Simulation summary

formula, symmetry, method, ΔE_f [eV/atom]
Cs2TlP7, "Cc, monoclinic", r2SCAN+rVV10, -0.4
Y2ThRu6, "C2/c, monoclinic", r2SCAN, -0.3